| Compound | Space group | System | Method | Remark | Result |
|---|---|---|---|---|---|
| SrZr(PO<sub>4</sub>)<sub>2</sub> | P-1, No. 2 | Li-on-Sr substitution | DD-RSH-CAM | further charges may be stable | acceptor ionization energy (0/-) 2.44 eV; trap depth E<sub>c</sub> − E<sub>t</sub> (0/-) 5.98 eV |
| yttrium oxytelluride | I4/mmm, No. 139 | Mg-on-Y substitution | r2SCAN with HSE06 band edges | further charges may be stable | acceptor ionization energy (0/-) 0.37 eV; trap depth E<sub>c</sub> − E<sub>t</sub> (0/-) 1.28 eV |
| Sr<sub>2</sub>CuInO<sub>3</sub>S (102) | P4/nmm, No. 129 | outermost layer O, subsurface In, SrO and Cu | r2SCAN | - | mean in-plane tensile surface stress 1.4 N/m |
| bismuth chromium oxide (Bi<sub>6</sub>Cr<sub>2</sub>O<sub>15</sub>) | Ccc2, No. 37 | neutral vacancy on the Cr sublattice, Cr-rich limit | r2SCAN | - | formation energy 9.82 eV |
| yttrium oxide hydroxide | P2<sub>1</sub>/m, No. 11 | neutral vacancy on the H sublattice, H-rich limit | r2SCAN | - | unrelaxed defect formation energy 2.88 eV; total magnetic moment change ΔM 1 μ_B |
| Ta3AlC2 | P63/mmc | (10-11) surface, ending in C over AlC | r2SCAN | - | work function 4.87 eV |
| Sr0.25Ba0.75Gd2O4 | Pnma | random alloy | r2SCAN | - | average volume per atom 15.9 Å^3/atom |
| ScRu2Al | P4/mmm | (100) surface, ending in RuAl over ScRu and, on the other side, ending in ScRu over RuAl | r2SCAN | - | average surface energy of the two slab faces 2.25 J/m2; average isotropic surface stress (positive = tensile) 3.0 N/m |
| AgCuBrCl<sub>2</sub> | P-1, No. 2 | - | r2SCAN+rVV10 | - | E<sub>hull</sub> 34 meV atom⁻¹; cohesion energy 2.90 eV per atom; mass per unit volume 4.87 g/cc |
| NaBaP<sub>3</sub>O<sub>9</sub> | P2<sub>1</sub>2<sub>1</sub>2<sub>1</sub>, No. 19 | Na self-interstitial | HSE06 | further charges may be stable | trap level E<sub>t</sub> − E<sub>v</sub> (+/0) 6.15 eV; donor ionization energy (+/0) 1.31 eV |
| Ca6Te5Se | C2/m | (010) surface, ending in Ca2Te2 over Ca2TeSe, from the bulk band edges | r2SCAN+rVV10 | - | ionization energy 5.04 eV |
| h-boron nitride | - | H–N defect pair (H<sub>i</sub>–N<sub>B</sub>) | HSE06 | - | complex binding energy (N<sub>B</sub>[0] + H<sub>i</sub>[+] -> (N<sub>B</sub>–H<sub>i</sub>)[+], > 0 is attractive) 1.39 eV; complex binding energy (N<sub>B</sub>[0] + H<sub>i</sub>[0] -> (N<sub>B</sub>–H<sub>i</sub>)[0], > 0 is attractive) 2.52 eV |